Simulation summary

* rhombohedral AlAs₂In₄P₃ (R3m, rhombohedral): DFT-LDA harmonic average of the effective mass of holes over crystal directions 0.095 m_e, Voigt–Reuss–Hill shear modulus 33.28 GPa, Young's modulus (Voigt–Reuss–Hill average) 86.01 GPa, elastic tensor component C11 119.7 GPa, elastic tensor component C12 46.48 GPa
* cubic BrNa₃O (Pm3̄m, cubic): DFT (PBEsol) harmonic average of the effective mass of holes over crystal directions 1.341 m_e, highest zone-center phonon frequency of the computed cell 372.7 cm-1
* LiAgTa2O6 (R32): DFT (PBE) harmonic average of the effective mass of holes over crystal directions 1.995 m_e, Voigt–Reuss–Hill shear modulus 78.16 GPa, Young's modulus (Voigt–Reuss–Hill average) 199.1 GPa, highest zone-center phonon frequency of the computed cell 885.8 cm-1, Voigt-Reuss-Hill Poisson ratio ν_VRH 0.274, polycrystalline longitudinal sound velocity 5.549 km s⁻¹
* monoclinic HfO₁₃Pb₄Sb₂Sn (Cm, monoclinic): DFT-LDA (remark: doubtful) harmonic average of the effective mass of holes over crystal directions 1.352 m_e
* ordered CrCl₁.₅Br₁.₅, atomically thin sheet: r2SCAN meta-GGA harmonic average of the effective mass of holes over crystal directions 5.655 m_e, largest on-site spin moment 3.007 Bohr magnetons
* tetragonal GeHf₂O₈Si (I4̄, tetragonal): LAK (remark: doubtful) harmonic average of the effective mass of holes over crystal directions 1.553 m_e
* cubic MgS₈Sc₄Zn (F4̄3m, cubic): DFT (PBEsol) harmonic average of the effective mass of holes over crystal directions 0.476 m_e, excess enthalpy over a mechanical mixture of Fd3̄m MgSc₂S₄ and Fd3̄m ZnSc₂S₄ 2.271 meV atom⁻¹
* rock-salt HNa: DFT (PBE) harmonic average of the effective mass of holes over crystal directions 1.484 m_e
* monoclinic Cd₂MgTe₃ (Cm, monoclinic): LAK harmonic average of the effective mass of holes over crystal directions 0.314 m_e
* CdIn2S4 (Ama2): DFT (PBEsol) harmonic average of the effective mass of holes over crystal directions 0.436 m_e [lab value: CdIn2S4 (Fd-3m): hole mass 0.3 m_e]
* ZnCdC2O6 (R-3): DFT-LDA harmonic average of the effective mass of holes over crystal directions 1.621 m_e, excess enthalpy over a mechanical mixture of R3̄c CdCO₃ and R3̄c ZnCO₃ -0.140 meV atom⁻¹
* Cd4SSeTe2 (Pmm2): DFT (PBEsol) harmonic average of the effective mass of holes over crystal directions 0.132 m_e, Voigt–Reuss–Hill shear modulus 14.69 GPa, Young's modulus (Voigt–Reuss–Hill average) 39.99 GPa
* orthorhombic La₃NbO₇ (Cmcm, orthorhombic): DFT (PBE) harmonic average of the effective mass of holes over crystal directions 1.997 m_e
* monoclinic ordered Ge₀.₇₅Si₀.₂₅O₂ (P2/m, monoclinic): DFT (PBE) harmonic average of the effective mass of holes over crystal directions 1.328 m_e, Voigt–Reuss–Hill shear modulus 138.0 GPa, Young's modulus (Voigt–Reuss–Hill average) 341.9 GPa, Voigt-Reuss-Hill Poisson ratio ν_VRH 0.238, polycrystalline longitudinal sound velocity 8.502 km s⁻¹, transverse elastic wave velocity in the polycrystal 4.982 km s⁻¹
* Y2AlGaO6 (R-3): WC harmonic average of the effective mass of holes over crystal directions 1.096 m_e
* orthorhombic BiI₂S₂Sb (Pmc2₁, orthorhombic): PBEsol+D3(BJ) harmonic average of the effective mass of holes over crystal directions 0.377 m_e
* bismuthinite (Bi2S3) (Pnma), sheet, 2 layers: DFT-LDA harmonic average of the effective mass of holes over crystal directions 0.987 m_e
* rhombohedral Be₂Cd₂HgTe₅ (R3m, rhombohedral): PBE+D3(BJ) harmonic average of the effective mass of holes over crystal directions 0.216 m_e
* Ga2AlInO6 (R3): r2SCAN meta-GGA harmonic average of the effective mass of holes over crystal directions 1.640 m_e, excess enthalpy over a mechanical mixture of R32 GaAlO₃ and R32 GaInO₃ 5.113 meV atom⁻¹
* monoclinic CdMg₄O₆Zn (C2/m, monoclinic): DFT (PBEsol) (remark: doubtful) harmonic average of the effective mass of holes over crystal directions 1.429 m_e
* triclinic O₈Si₂SnZr (P1, triclinic): DFT (PBE) (remark: doubtful) harmonic average of the effective mass of holes over crystal directions 3.284 m_e
* rhombohedral BN, atomically thin sheet, 2 layers: non-SCC DFTB+LJ (tight binding) harmonic average of the effective mass of holes over crystal directions 0.652 m_e
* AgGaBr4 (C2/m): PBE+D3(BJ) harmonic average of the effective mass of holes over crystal directions 1.077 m_e
* rhombohedral LuORbS (R3m, rhombohedral): PBE+D3(BJ) (remark: doubtful) harmonic average of the effective mass of holes over crystal directions 0.587 m_e